Computed values

## inward diffusion of Cl at the Si-terminated C49-TiSi2(021) surface, axes a < c < b, 1.2 Cl atoms/nm², from its most stable site on the surface to that up to 2.37 Å deep
BEEF-vdW + harmonic transition-state theory on rescaled rev-vdW-DF2 geometries and vibrations results
remark: not checked against measurements; the real surface would probably be partly covered by its own adatoms; the saddle leads to a state with a displaced host atom
log₁₀(k/s⁻¹) at 200 °C: -61.3
log₁₀(k/s⁻¹) at 300 °C: -48.5
log₁₀(k/s⁻¹) at 400 °C: -39.5

## inward diffusion of O at the Ru(0001) surface, the most weakly bound atom of an adsorbed layer of 10.5 O atoms/nm² (6 per cell), with the others left on the surface, from its most stable site on the surface to that up to 2.15 Å deep
RPBE + harmonic transition-state theory on rescaled rev-vdW-DF2 geometries and vibrations results
remark: not checked against measurements
log₁₀(k/s⁻¹) at 200 °C: -28.3
log₁₀(k/s⁻¹) at 300 °C: -21.1
log₁₀(k/s⁻¹) at 400 °C: -16.1

## inward N diffusion at the FM Ni(111) surface, weakest-bound atom of a 4.2 atoms/nm² N adlayer (2 per supercell), from its preferred adsorption site to its preferred subsurface site in the top 2.15 Å, others still adsorbed
rev-vdW-DF2 + harmonic transition-state theory results
remark: not checked against measurements; the saddle leads to a state with another adatom moved
log₁₀(k/s⁻¹) at 200 °C: 2.8
log₁₀(k/s⁻¹) at 300 °C: 4.6
log₁₀(k/s⁻¹) at 400 °C: 5.9

## inward hopping of B at the Si termination of PtSi(011), b < a < c convention, B at 1.3 atoms/nm², from its ground-state adsorption site into its ground-state site within 2.37 Å
r²SCAN+rVV10 + harmonic transition-state theory on rescaled rev-vdW-DF2 geometries and vibrations results
remark: not checked against measurements; metastable, as a structure with a displaced host atom lies lower; a lower route may have been missed; a lower minimum on the outer side makes the barrier from there higher; the saddle leads to a state with a displaced host atom
log₁₀(k/s⁻¹) at 200 °C: -3.0
log₁₀(k/s⁻¹) at 300 °C: -0.2
log₁₀(k/s⁻¹) at 400 °C: 1.8

## P out-diffusion at the Rh(111) surface, areal density 1.8 P nm⁻², outward hop from the lowest-energy site between 2.15 and 4.3 Å deep to the lowest-energy on-surface site
r²SCAN+rVV10 + harmonic transition-state theory on rescaled rev-vdW-DF2 geometries and vibrations results
remark: not checked against measurements; the slab may have a lower magnetic state; the saddle leads to a state with a displaced host atom
log₁₀(k/s⁻¹) at 200 °C: 5.0
log₁₀(k/s⁻¹) at 300 °C: 6.4
log₁₀(k/s⁻¹) at 400 °C: 7.4

## outward diffusion of N at the Al-terminated Al3Ta(110) surface, 1.4 N atoms/nm², from its most stable site 2.15 to 5 Å deep to that up to 2.15 Å deep
RPBE + harmonic transition-state theory on rescaled rev-vdW-DF2 geometries and vibrations results
remark: not checked against measurements
log₁₀(k/s⁻¹) at 200 °C: 2.0
log₁₀(k/s⁻¹) at 300 °C: 3.9
log₁₀(k/s⁻¹) at 400 °C: 5.3

## amorphous phase of ZnSnO3, reaction Zn-O + H2 → Zn-H + H-O of one molecule with one Zn-O bond, at one 2.07 Å bond chosen for a low-energy saddle point, where the Zn under attack has 4 O neighbours and the leaving O has 3 Zn and 1 Sn, its other bonds lying at 97°, 111° and 125° to this one
transition-state theory on r²SCAN+rVV10 results
remark: not checked against measurements; a learned potential made the glass; other bonds change too; the search is unsure in glasses with a metal; reducing the cations instead may be far more favourable; no tunnelling or back reaction
base-10 logarithm of the unimolecular rate constant in s⁻¹ for reaction of the pre-reactive complex at 400 °C: 10.2
base-10 logarithm of the unimolecular rate constant in s⁻¹ for reaction of the pre-reactive complex at 900 °C: 11.1

## amorphous phase of ZrSiO4, reaction Zr-O + NH3 → Zr-NH2 + H-O of one molecule with one Zr-O bond, one site chosen for a low-lying TS, d(Zr–O) = 1.98 Å, ∠Zr–O–Zr = 103°, 6 O on the attacked Zr, 2 Zr on the leaving O
transition-state theory on r²SCAN+rVV10 results
remark: not checked against measurements; a learned potential made the glass; other bonds change too; the search is unsure in glasses with a metal; the attacked bond doesn't fully break; no tunnelling or back reaction
base-10 logarithm of the unimolecular rate constant in s⁻¹ for reaction of the pre-reactive complex at 400 °C: 4.1
decadic logarithm of the rate in s⁻¹, normalised per bond, with the dissolved molecules in equilibrium with 1 bar of gas at 400 °C: 4.0
base-10 logarithm of the unimolecular rate constant in s⁻¹ for reaction of the pre-reactive complex at 900 °C: 7.8
decadic logarithm of the rate in s⁻¹, normalised per bond, with the dissolved molecules in equilibrium with 1 bar of gas at 900 °C: 5.2

## outward diffusion of B at the Si-terminated MnP-type RhSi(011) surface, axes b < a < c, 1.3 B atoms/nm², from its most stable site 2.15 to 4.3 Å deep to that up to 2.15 Å deep
RPBE + harmonic transition-state theory on rescaled rev-vdW-DF2 geometries and vibrations results
remark: not checked against measurements
log₁₀(k/s⁻¹) at 200 °C: 1.4
log₁₀(k/s⁻¹) at 300 °C: 3.4
log₁₀(k/s⁻¹) at 400 °C: 4.8

## inward diffusion of B at the Al/Ru-terminated RuAl(110) surface, 1.3 B atoms/nm², from its most stable site on the surface to that up to 2.15 Å deep
rev-vdW-DF2 + harmonic transition-state theory results
remark: not checked against measurements
log₁₀(k/s⁻¹) at 200 °C: 4.3
log₁₀(k/s⁻¹) at 300 °C: 5.8
log₁₀(k/s⁻¹) at 400 °C: 6.8

## F out-diffusion at the Mo(100) surface, 1.3 F atoms/nm², from the most stable subsurface site within 2.15 Å of the surface to the most stable surface site
RPBE + harmonic transition-state theory on rescaled rev-vdW-DF2 geometries and vibrations results
remark: not checked against measurements
log₁₀(k/s⁻¹) at 200 °C: 9.3
log₁₀(k/s⁻¹) at 300 °C: 9.8
log₁₀(k/s⁻¹) at 400 °C: 10.2

## inward hopping of B at the Si termination of ZrSi2(021), axes c < a < b, 1.6 B atoms/nm², from its most stable site up to 2.58 Å deep to that 2.58 to 5.16 Å deep
r²SCAN+rVV10 + harmonic transition-state theory on rescaled rev-vdW-DF2 geometries and vibrations results
remark: not checked against measurements; metastable, as a structure with a displaced host atom lies lower; the saddle leads to a state with a displaced host atom
log₁₀(k/s⁻¹) at 200 °C: -1.8
log₁₀(k/s⁻¹) at 300 °C: 0.8
log₁₀(k/s⁻¹) at 400 °C: 2.6

## borophosphosilicate glass (BPSG) with 3 B and 2 P atoms per 14 Si atoms (Si28B6P4O75 cell), reaction B-O + H2S → B-SH + H-O of one molecule with one B-O bond, local environment of one typical 1.38 Å bond: 3 O around the attacked B, 1 B and 1 P around the departing O, with a 142° bond angle at the latter
transition-state theory on r²SCAN+rVV10 results
remark: not checked against measurements; the glass is a bond-switching model; may be several orders of magnitude too high; no tunnelling or back reaction
base-10 logarithm of the unimolecular rate constant in s⁻¹ for reaction of the pre-reactive complex at 25 °C: -19.4
decadic logarithm of the rate in s⁻¹, normalised per bond, with the dissolved molecules in equilibrium with 1 bar of gas at 25 °C: -25.7

## inward migration of fluorine at the Ni/Si-terminated (111) surface of NiSi, b < a < c setting, least strongly bound atom of a 5.2 nm⁻² F adlayer (4/cell), the rest staying adsorbed, lowest-energy surface site → lowest-energy site ≤ 2.15 Å deep
BEEF-vdW + harmonic transition-state theory on rescaled rev-vdW-DF2 geometries and vibrations results
remark: not checked against measurements; a whole plane shifted sideways, so it may depend on the slab's size; the saddle leads to a state with another adatom moved
log₁₀(k/s⁻¹) at 200 °C: -32.1
log₁₀(k/s⁻¹) at 300 °C: -24.3
log₁₀(k/s⁻¹) at 400 °C: -18.9

## oxygen ingress at the (100) face of copper, weakest-bound atom of a 5.1 atoms/nm² O adlayer (3 per supercell), from its preferred adsorption site to its preferred subsurface site in the top 2.15 Å, others still adsorbed
BEEF-vdW + harmonic transition-state theory on rescaled rev-vdW-DF2 geometries and vibrations results
remark: not checked against measurements
log₁₀(k/s⁻¹) at 200 °C: -2.7
log₁₀(k/s⁻¹) at 300 °C: 0.1
log₁₀(k/s⁻¹) at 400 °C: 2.0

## outward diffusion of O at the Si-terminated tetragonal MoSi2(112) surface, the most weakly bound atom of an adsorbed layer of 9.7 O atoms/nm² (8 per cell), with the others left on the surface, from its most stable site up to 2.15 Å deep to that on the surface
BEEF-vdW + harmonic transition-state theory on rescaled rev-vdW-DF2 geometries and vibrations results
remark: not checked against measurements; the layer reconstructs the surface, and other reconstructions may be lower; a whole plane shifted sideways, so it may depend on the slab's size; metastable, as a structure with a displaced host atom lies over 1 eV lower
log₁₀(k/s⁻¹) at 200 °C: 9.5
log₁₀(k/s⁻¹) at 300 °C: 10.1
log₁₀(k/s⁻¹) at 400 °C: 10.5